RPBE + transition-state theory with a kT/h prefactor run on normal Si–O bond near the SiO2/SiC interface on the polar faces of the 4H polytype, in interface model 4, 1.4 Å into the amorphous SiO2 from interface 1, the Si face, (0001), of 4H-SiC against SiO2, total charge 0, reaction: Si-O + H2 → Si-H + H-O (remark: one path at one site in one model; not checked against measurements) finished: log10 of the zero-point-corrected forward rate per second (at 125 °C) = -18.1, log10 of the zero-point-corrected forward rate per second (at 400 °C) = -5.2, log10 of the zero-point-corrected reverse rate per second (at 125 °C) = 3.6, log10 of the zero-point-corrected reverse rate per second (at 400 °C) = 7.6
HISS + transition-state theory with a kT/h prefactor run on SiO2 on a Si(001) substrate, Si dangling bond (backed by three Si, a centre of the Pb family) near the interface, 0.9 Å into the Si from interface 1, total charge 0, reaction: Si-H + H2O → Si-OH + H2 (remark: one path at one site in one model; the reactants have a lower arrangement; not checked against measurements) finished: log10 of the zero-point-corrected forward rate per second (at 125 °C) = -4.5, log10 of the zero-point-corrected forward rate per second (at 400 °C) = 2.8
RPBE + transition-state theory with a kT/h prefactor run on an As dangling bond (backed by two Ga) near the interface of Al2O3 on As-terminated GaAs(001), 0.7 Å into the GaAs from interface 1, the upper As-terminated (001) face of GaAs against Al2O3, total charge 0, reaction: among the atoms of As• + NH3, a step that breaks As-As, Al-N and N-H and forms As-N, As-H and Al-N (remark: one path at one site in one model; a more direct path may be much lower; not checked against measurements) finished: log10 of the zero-point-corrected forward rate per second (at 125 °C) = -13.6, log10 of the zero-point-corrected forward rate per second (at 400 °C) = -2.6, log10 of the zero-point-corrected reverse rate per second (at 125 °C) = -6.4, log10 of the zero-point-corrected reverse rate per second (at 400 °C) = 1.7
r²SCAN+rVV10 + transition-state theory with a kT/h prefactor run on oxygen vacancy near the interface between a HfO2/SiO2 stack and Si0.75Ge0.25(001) strained to the silicon lattice, 2.6 Å into the amorphous SiO2 from interface 1, the upper (001) face of Si0.75Ge0.25 against SiO2, total charge 0, reaction: among the atoms of Si-Si + HF, a step that breaks F-H and forms Hf-O, O-Hf, Si-H and Si-F (remark: one path at one site in one model; a more direct path may be much lower; the reactants have a lower arrangement; not checked against measurements) finished: log10 of the zero-point-corrected forward rate per second (at 125 °C) = 5.7, log10 of the zero-point-corrected forward rate per second (at 400 °C) = 8.9
HISS + transition-state theory with a kT/h prefactor run on Ge dangling bond back-bonded to three Si atoms near the SiO2/relaxed Si0.75Ge0.25(001) interface, 0.5 Å into the Si0.75Ge0.25 from interface 2, total charge 0, reaction: Ge• + HCl → Ge-Cl + H (remark: one path at one site in one model; the released atom ends up bonded, not free; not checked against measurements) finished: log10 of the zero-point-corrected forward rate per second (at 125 °C) = 0.2, log10 of the zero-point-corrected forward rate per second (at 400 °C) = 5.7, log10 of the zero-point-corrected reverse rate per second (at 125 °C) = 1.1, log10 of the zero-point-corrected reverse rate per second (at 400 °C) = 6.2
HISS + transition-state theory with a kT/h prefactor run on regular Hf–O bond, near-interface, HfO2 on Si(001), 1.7 Å into the amorphous HfO2 from interface 1, the upper (001) face of Si against HfO2, total charge 0, reaction: among the atoms of Hf-O + HF, a step that breaks Si-O, O-Hf, O-H and Hf-F and forms Si-F, O-H and O-Hf (remark: one path at one site in one model; a more direct path may be much lower; not checked against measurements) finished: log10 of the zero-point-corrected forward rate per second (at 125 °C) = -19.9, log10 of the zero-point-corrected forward rate per second (at 400 °C) = -6.3, log10 of the zero-point-corrected reverse rate per second (at 125 °C) = -0.5, log10 of the zero-point-corrected reverse rate per second (at 400 °C) = 5.2
HSE06 + transition-state theory with a kT/h prefactor run on dangling bond on a Ga atom back-bonded to two Sb and one O, near the interface between Al2O3 and GaSb(001) terminated by Ga, 0.2 Å into the GaSb from interface 1, the upper cation-terminated (001) face of GaSb against Al2O3, total charge 0, reaction: Ga• + H2O → Ga-OH + H (remark: one path at one site in one model; the released atom ends up bonded, not free; more than one step, with one saddle converged; the reactants have a lower arrangement; not checked against measurements) finished: log10 of the zero-point-corrected forward rate per second (at 125 °C) = 8.7, log10 of the zero-point-corrected forward rate per second (at 400 °C) = 10.7
r²SCAN+rVV10 + transition-state theory with a kT/h prefactor run on regular Si-O bond adjacent to the Al2O3/Si(001) interface, 0.0 Å into the Si from interface 1, the upper (001) face of Si against Al2O3, total charge 0, reaction: Si-O + HF → Si-F + H-O (remark: one path at one site in one model; not checked against measurements) finished: log10 of the zero-point-corrected forward rate per second (at 125 °C) = -15.9, log10 of the zero-point-corrected forward rate per second (at 400 °C) = -3.9, log10 of the zero-point-corrected reverse rate per second (at 125 °C) = 1.6, log10 of the zero-point-corrected reverse rate per second (at 400 °C) = 6.4
r²SCAN + transition-state theory with a kT/h prefactor run on ordinary Al–O bond near the interface between the Al2O3 film and the In0.5Ga0.5As(110) surface, 1.8 Å into the amorphous Al2O3 from interface 1, the upper (110) face of In0.5Ga0.5As against Al2O3, total charge 0, reaction: Al-O + H2 → Al-H + H-O (remark: one path at one site in one model; may include a change elsewhere in the stack; not checked against measurements) finished: log10 of the zero-point-corrected forward rate per second (at 125 °C) = 2.3, log10 of the zero-point-corrected forward rate per second (at 400 °C) = 6.9
HSE06 + transition-state theory with a kT/h prefactor run on regular Al–O bond near the interface between amorphous Si3N4 and amorphous Al2O3 on top of it, 1.1 Å into the amorphous Al2O3 from interface 1, total charge 0, reaction: Al-O + H2 → Al-H + H-O (remark: one path at one site in one model; not checked against measurements) finished: log10 of the zero-point-corrected forward rate per second (at 125 °C) = -6.3, log10 of the zero-point-corrected forward rate per second (at 400 °C) = 1.8, log10 of the zero-point-corrected reverse rate per second (at 125 °C) = 7.1, log10 of the zero-point-corrected reverse rate per second (at 400 °C) = 9.7
r²SCAN + transition-state theory with a kT/h prefactor run on a regular Si-O bond near the interface of orthorhombic HfO2(100) on amorphous SiO2, 0.6 Å into the amorphous SiO2 from interface 1, total charge 0, reaction: among the atoms of Si-O + H2O, a step that breaks Hf-O, Hf-O and O-H and forms Hf-O and O-H (remark: one path at one site in one model; a more direct path may be much lower; not checked against measurements) finished: log10 of the zero-point-corrected forward rate per second (at 125 °C) = -9.6, log10 of the zero-point-corrected forward rate per second (at 400 °C) = -0.2, log10 of the zero-point-corrected reverse rate per second (at 125 °C) = 9.1, log10 of the zero-point-corrected reverse rate per second (at 400 °C) = 10.9
HSE06 + transition-state theory with a kT/h prefactor run on Ge3≡Ge• dangling bond near the Al2O3/Ge(001) interface, 0.7 Å into the Ge from interface 1, the upper (001) face of Ge against Al2O3, total charge 0, reaction: Ge-H → H in one of that atom's back bonds (remark: one path at one site in one model; a route with other bond changes is lower; not checked against measurements) finished: log10 of the zero-point-corrected forward rate per second (at 125 °C) = -0.5, log10 of the zero-point-corrected forward rate per second (at 400 °C) = 5.2, log10 of the zero-point-corrected reverse rate per second (at 125 °C) = 6.5, log10 of the zero-point-corrected reverse rate per second (at 400 °C) = 9.3
r²SCAN + transition-state theory with a kT/h prefactor run on SiO2 on biaxially strained Si0.5Ge0.5(001) (in-plane lattice constant of Si), Si dangling bond (backed by two Si and one Ge, a model of the Pb1 centre) near the interface, 1.0 Å into the Si0.5Ge0.5 from interface 1, total charge 0, reaction: Si• + H2O → Si-OH + H (remark: one path at one site in one model; the released atom ends up bonded, not free; an end point may not be fully relaxed; not checked against measurements) finished: log10 of the zero-point-corrected forward rate per second (at 125 °C) = -6.3, log10 of the zero-point-corrected forward rate per second (at 400 °C) = 1.8
r²SCAN+rVV10 + transition-state theory with a kT/h prefactor run on a regular Hf-O bond near the interface of HfSiO4 on Si(001), 1.4 Å into the amorphous HfSiO4 from interface 1, the upper (001) face of Si against HfSiO4, total charge 0, reaction: Hf-O + H2 → Hf-H + H-O (remark: one path at one site in one model; not checked against measurements) finished: log10 of the zero-point-corrected forward rate per second (at 125 °C) = -20.8, log10 of the zero-point-corrected forward rate per second (at 400 °C) = -6.8, log10 of the zero-point-corrected reverse rate per second (at 125 °C) = 10.0, log10 of the zero-point-corrected reverse rate per second (at 400 °C) = 11.4
HISS + transition-state theory with a kT/h prefactor run on S vacancy in the near-interface region of amorphous SiO2 on a single MoS2 layer, 1.5 Å into the monolayer MoS2 from interface 2, total charge +1, reaction: H in the S vacancy → the vacancy + H on a nearby anion (remark: one path at one site in one model; may include a change elsewhere in the stack; not checked against measurements) finished: log10 of the zero-point-corrected forward rate per second (at 125 °C) = -9.4, log10 of the zero-point-corrected forward rate per second (at 400 °C) = -0.1, log10 of the zero-point-corrected reverse rate per second (at 125 °C) = -0.9, log10 of the zero-point-corrected reverse rate per second (at 400 °C) = 5.0
HISS + transition-state theory with a kT/h prefactor run on an O vacancy near the interface of GeO2 on Ge(001), 5.1 Å into the amorphous GeO2 from interface 2, total charge 0, reaction: Ge-Ge + H2O → Ge-OH + H-Ge (remark: one path at one site in one model; may include a change elsewhere in the stack; not checked against measurements) finished: log10 of the zero-point-corrected forward rate per second (at 125 °C) = 3.9, log10 of the zero-point-corrected forward rate per second (at 400 °C) = 7.8, log10 of the zero-point-corrected reverse rate per second (at 125 °C) = -9.6, log10 of the zero-point-corrected reverse rate per second (at 400 °C) = -0.2
HISS + transition-state theory with a kT/h prefactor run on O vacancy in the near-interface region of amorphous Al2O3 on a single WSe2 layer, 5.8 Å into the amorphous Al2O3 from interface 1, total charge +1, reaction: H in the O vacancy → the vacancy + H on a nearby anion (remark: one path at one site in one model; not checked against measurements) finished: log10 of the zero-point-corrected forward rate per second (at 125 °C) = -24.4, log10 of the zero-point-corrected forward rate per second (at 400 °C) = -8.9
HISS + transition-state theory with a kT/h prefactor run on ordinary Al–O bond near the interface between the Al2SiO5 film and the GaN(0001) surface, 1.4 Å into the amorphous Al2SiO5 from interface 1, the Ga face, (0001), of GaN against Al2SiO5, total charge 0, reaction: among the atoms of Al-O + HF, a step that breaks O-H, O-Al, O-Al, Al-F, Al-O and Al-F and forms O-H, Al-O, Al-F and Al-O (remark: one path at one site in one model; a more direct path may be much lower; an end point may not be fully relaxed; more than one step, with one saddle converged; not checked against measurements) finished: log10 of the zero-point-corrected forward rate per second (at 125 °C) = -0.9, log10 of the zero-point-corrected forward rate per second (at 400 °C) = 5.0
HSE06 + transition-state theory with a kT/h prefactor run on threefold-coordinated N with a dangling bond (bonded to two Si and one Ga) near Si3N4/Al0.25Ga0.75N interfaces on polar Al0.25Ga0.75N faces, 1.5 Å into the amorphous Si3N4 from interface 1, the metal face, (0001), of Al0.25Ga0.75N against Si3N4, total charge 0, reaction: N-H + H′2 → N-H′ + HH′ (remark: one path at one site in one model; not checked against measurements) finished: log10 of the zero-point-corrected forward rate per second (at 125 °C) = -4.7, log10 of the zero-point-corrected forward rate per second (at 400 °C) = 2.7, log10 of the zero-point-corrected reverse rate per second (at 125 °C) = -4.7, log10 of the zero-point-corrected reverse rate per second (at 400 °C) = 2.7
HSE06 + transition-state theory with a kT/h prefactor run on single O vacancy near where noncrystalline Al2O3 meets the (11-20) face of ZnO, 0.5 Å into the ZnO from interface 1, total charge +2, reaction: H in the O vacancy + H on a nearby anion → the vacancy + H2 (remark: one path at one site in one model; the reactants have a lower arrangement; not checked against measurements) finished: log10 of the zero-point-corrected forward rate per second (at 125 °C) = 2.0, log10 of the zero-point-corrected forward rate per second (at 400 °C) = 6.7